At the LDA level, polar orthorhombic (Pca21) ZrO₂ with Ti on 12.5% of the cation sites (epitaxially strained to the (001) plane of the polar phase at -2% biaxial strain, in its own lowest-energy orientation, single Zr₂₈Ti₄O₆₄ SQS) (remark: not checked against measurements) shows a shortest edge of the pseudocubic cell of 4.872 Å, a middle edge of the pseudocubic cell of 5.082 Å and a longest edge of the pseudocubic cell of 5.205 Å.

According to rev-vdW-DF2, Ni on W's site beside an adatom of H in free-standing monolayer 2H-WSe2 (remark: such values missed their lab check) has a transition level above valence band (+1/0) of 0.12 eV, a transition level below conduction band (+1/0) of 1.48 eV, a transition level relative to the vacuum level (+1/0) of -5.19 eV, a transition level above valence band (0/-1) of 0.98 eV, a transition level below conduction band (0/-1) of 0.62 eV and a transition level relative to the vacuum level (0/-1) of -4.33 eV.

At the r²SCAN ΔSCF on r²SCAN+rVV10 geometries level, an O atom (in a molecule with no bond to the surface; bonded to C; one of 3 alike) of intact adsorbed tricarbonyl(1,3-cyclohexadiene)ruthenium on hydroxylated α-Al₂O₃(0001) surface with 15.3 bridging OH groups per nm² (surface concentration Γ = 0.73 nm⁻²) (remark: its lab check passed, but had no case like this) shows a core-level O 1s binding energy (from the vacuum level of the adsorbate-free surface, calibrated to one measured line) of 538.29 eV, a core-level O 1s binding-energy shift (relative to the substrate's own line) of 4.05 eV, an initial-state part of the O 1s shift (relative to the substrate's own line) of 4.07 eV and a final-state (screening) part of the O 1s shift (relative to the substrate's own line) of -0.02 eV.

According to PBEsol, the band of the antisymmetric deformation of CH3 bonded to Si (6 modes per cell) at the reacting site before the step O-SiMe3* + MoO2Cl2 → O-MoO2Cl* + SiMe3Cl (earlier: SiMe3(NMe2) binds at O-H and loses NMe2 as HNMe2) on α-cristobalite SiO2(101) with 4.9 single silanols per nm² (1.6 nm² cell) (remark: not checked against measurements) has an infrared intensity (per cell, field normal to the surface) of 11 km/mol.

According to RPBE//rev-vdW-DF2, the reaction Zr(N(CH3)2)4(g) + 3 [Al(CH3)2Cl]2(g) → ZrAl3(s) + 3 Al(CH3)Cl2(g) + 4 CH3NCH2(g) + 2 H2(g) + 9 CH3(g) (remark: this method missed its lab check, putting depositions too far uphill) has an electronic reaction energy of 22.11 eV, a reaction free energy with each gas at 1 bar (200 °C) of 10.87 eV, a reaction free energy with each gas at 1 bar (300 °C) of 8.87 eV and a reaction free energy with each gas at 1 bar (400 °C) of 6.88 eV.

According to r²SCAN, an H atom (of a hydroxyl; nearest O at 0.981 and 2.02 Å; its O has Ga at 1.94 Å (which has 3 O), Zn at 2.10 Å (4 O), Zn at 2.12 Å (4 O)) at interstitial H (charge -1; as a hydroxyl; nearest metals Zn at 2.4 Å, Zn at 2.5 Å, Ga at 2.6 Å, Zn at 2.7 Å and Ga at 3.2 Å) in amorphous Ga-Zn oxide (Ga:Zn = 1:2) (remark: such values missed their lab check, which had only other elements; a learned potential made the glass; the structure isn't a minimum in HSE06; metals trap two of the electrons, and in HSE06 such forms are almost never as stable as charge +1; includes a lasting rearrangement of the glass) has a quadrupole coupling C_Q of ²H of 0.250 MHz and a field-gradient asymmetry η of 0.02.

According to r²SCAN + one-dimensional multiphonon theory with HSE06 coupling, the (V_{C} + Si_{C}) complex in 4H-SiC [P6₃mc] (both on k sites of C, spin moment 1 μB in charge state -1 and 0 μB in charge state -2) (remark: the same atoms are lower as another defect; it has rearranged away from the named sites; the carrier changes its orbital on the way; one vibration describes it poorly; such values missed their lab check badly, and real capture can be far faster) has a direct multiphonon capture cross-section at 300 K (electron capture at charge -1) of 2.7e-22 cm².

At the RPBE on r²SCAN geometries level, Ir diffusion by exchange with a vacancy in TiAl₃ [I4/mmm] (from substitutional Ir on the Al sublattice plus an Al vacancy, the most stable pair having Ir on an Ti site) (remark: the same calculation in r2SCAN missed its lab check) shows an activation energy of diffusion at a fixed vacancy concentration of 1.03 eV.

At the ωB97X-D3(BJ) level, the TS of the ligand exchange Nb(CH₃)₃Cl₂(g) + Zn(C₂H₅)₂(g) → Nb(C₂H₅)(CH₃)₃Cl(g) + Zn(C₂H₅)Cl(g) (reaction path with 2S+1 = 1) shows a magnitude of the imaginary frequency of 57 cm-1, a Nb-Zn distance (additional bond between the two reactants) of 2.79 Å, a Nb-Zn Mayer bond order (additional bond between the two reactants) of 0.16, a Nb-H distance (additional bond between the two reactants) of 2.35 Å, a Nb-H Mayer bond order (additional bond between the two reactants) of 0.12 and a C-Zn distance (additional bond between the two reactants) of 2.31 Å.

According to RPBE on r²SCAN+rVV10 geometries, lone vanadium adatom on suspended monolayer 1H-MoSe₂ with one oxygen dopant replacing an Se atom of the upper face (remark: the same calculation in r2SCAN+rVV10 missed its lab check; a lower state that displaces an atom of the sheet isn't counted) has a binding energy (at its deepest site, against the free atom, positive if bound) of 2.09 eV and an energy relative to an adatom on the pristine sheet (at its deepest site) of -0.54 eV.

At the PBEsol level, Ar segregant at the Σ3 (111)[11̄0] STGB in bcc Mo (one solute per 0.69 nm² of boundary area) (remark: only its sign in r2SCAN was checked against measurements) shows a Rice-Wang change in the work of separation per solute atom (negative if embrittling) (solute at its most stable site on either fracture surface) of -6.27 eV.

According to rev-vdW-DF2, Zn(C₂H₅)₂ adsorbed on Ru(0001) with an O precoverage of 9.8 nm⁻² (cell cross-section 1.02 nm^2) (remark: this method missed its lab check on clean surfaces; it may split as it lands) has an adsorption energy (negative if bound) of -1.19 eV.

At the r²SCAN level, La diffusion by exchange with a vacancy in NbSi₂ [P6₂22] (substitutional on the Si site, paired with V_Si) (remark: not checked against measurements; activation energies built on it missed their lab check) shows a migration barrier (along [001]) of 2.49 eV, a upper bound on the migration barrier (in all three dimensions) of 3.07 eV and a top of the highest hop in which the guest moves (above the lowest guest-vacancy pair) of 2.49 eV.

According to rev-vdW-DF2 on r²SCAN+rVV10 geometries, the reaction Si-Si + H2S → Si-SH + H-Si of one molecule with one Si-Si bond in amorphous SiC:H with a hydrogen content of 42 at.% (simulation cell Si₄₀C₄₄H₆₀) (at one 2.39 Å bond picked for a low product, with the attacked Si bonded to 2 C and 2 Si, and the leaving Si to 1 H, 2 C and 1 Si at angles of 98°, 116° and 116° to the bond) (remark: the same calculation in r2SCAN+rVV10 missed its lab check on reaction energies; the glass is a bond-switching model) has a reaction energy (from the free gas and the empty glass, negative if favourable) of 0.04 eV.

At the HISS level, N replacing O near the interface of an amorphous SiO₂ layer on amorphous InGaZnO₄ (in the amorphous InGaZnO₄, 1.3 Å away from interface 1) (remark: one site in one model; the glass itself may hold the carrier; includes a wider rearrangement of the stack; an unsure charge correction; the same calculation in HSE06 missed its lab check) shows a transition level above valence band of amorphous InGaZnO4 (+5/0) of 2.72 eV and a transition level above valence band of amorphous InGaZnO4 (+5/-1) of 2.74 eV.

According to r²SCAN, an O atom (neighbours Zn at 1.84 Å (which has 4 O), Ga at 1.87 Å (4 O), In at 2.16 Å (6 O); 2.16 Å from the defect) at an O vacancy (charge +2; the missing O was bonded to 1 In, 1 Ga and 1 Zn; nearest metals In at 2.1 Å, Ga at 2.1 Å, Zn at 2.4 Å, In at 3.2 Å and Ga at 3.3 Å) in amorphous indium gallium zinc oxide with an atomic ratio of In:Ga:Zn = 3:1:1 (remark: not checked against measurements; a learned potential made the glass; without the cell's charged background, about 0.2 eV higher per unit of positive charge; with the core hole its sign may differ) has an initial-state O 1s binding-energy shift (relative to its element's mean in the defect-free film) of 0.17 eV and an initial-state O 1s binding-energy shift (relative to the same atom without the defect) of 1.15 eV.

According to DD-RSH-CAM + a hydrogenic model with r²SCAN's band mass, Er on Zn's site in MgZn3Se4 [P-43m] (an ordered alloy) (remark: this method missed its lab check; 4f levels left out) has a transition level above valence band (+1/0) of 3.34 eV and a transition level below conduction band (+1/0) of 0.03 eV.

According to HSE06, Mg on Hf's site next to Ti on Hf's site in monoclinic HfO2 [P21/c] (charge -1, spin 1/2, about C1 symmetry, nucleus: Hf with 7 O at 2.05 to 2.23 Å, 2.23 Å from the atom with the most spin) (remark: this charge is never the stable one) has a net spin on the atom (in its Voronoi cell) of -0.012 electrons, a net p spin on the atom (in its PAW sphere) of -0.001 electrons and a net d spin on the atom (in its PAW sphere) of -0.012 electrons.

According to r²SCAN-D4/SMD//B3LYP-D4, the wet-etch step in which H₃PO₄ in water breaks the Hf-O bond of the HfO₂ cluster model Hf(OH)₃-OHf(OH)₃ (with 2 more explicit water molecules and 1 mol dm⁻³ etchant, entering group attaches to the metal first, not the most favourable route found) (remark: this method missed its lab check; the metal has fewer neighbors than in many solids, so may react far more easily than its film; the metal may hold too few waters; ωB97M-V's barriers on metals are below measured ones; forms with a further bridge, which can be much lower, were left out) has a Gibbs energy barrier at 25 °C (largest rise from the reactants or any minimum reached first) of 46.5 kJ/mol.

At the r²SCAN with HSE06 band edges level, Fe on Li's site in ferroelectric LiTaO3 [R3c] (in the growth that favours it most, with chemical potentials relative to the elements of 0 eV for Fe and -2.4 eV for Li) (remark: not checked against measurements) shows a formation energy with Fermi level in mid gap of -1.23 eV.

According to r²SCAN, interstitial Mo in amorphous BN with sp²-hybridized bonding (charge state 0, averaged over the lowest-energy site in each cell) (remark: not checked against measurements; the glass is a bond-switching model; the glass settled further in some cells) has a solution energy (against bulk Mo) of 2.78 eV and a solution energy (against a free Mo atom) of -2.83 eV.

At the r²SCAN level, an ordered alloy with sulfur at a site fraction x = 1/16 on the copper sublattice of Cu [Fm3̄m] (charge-neutral Cu₁₅S supercell (Im-3m) under uniaxial tensile stress along [110]) (remark: not checked against measurements; earlier instabilities weren't tested) shows an ideal tensile strength (first peak of the true stress) of 4.30 GPa, an engineering tensile strain at the peak stress of 7.5 % and a change in the ideal tensile strength from the pure host's of -20.8 %.

According to r²SCAN with semicore states, an O atom (bonded to 2 In and 1 Zn at 1.91 to 2.08 Å) in amorphous indium gallium zinc oxide with an atomic ratio of In:Ga:Zn = 1:3:6 (sample 8, generated by quenching, no defect introduced) (remark: such values missed their lab check; a learned potential made the glass) has a quadrupole coupling C_Q of ¹⁷O of 4.60 MHz.

At the PBE0-D3(BJ)/SMD//B3LYP-D4 with 12 explicit outer waters level, [ReO₃(OH)(H₂O)](aq) + C₂H₅NO₂(aq) = [ReO₃(C₂H₄NO₂)(H₂O)](aq) + H₂O (ligand, in any protonation state: glycinate) (remark: not checked against measurements, and ωB97M-V/SMD's mean absolute error on binding constants is 2.5 log units; a species may have a lower form) shows a log10 of the equilibrium constant at 25 °C of 1.6.